First-principles data

formula  space group  theory  E$_f$ [eV/atom]
Rh2Al2Bi intermetallic  P3m1  r2SCAN+rVV10  -0.89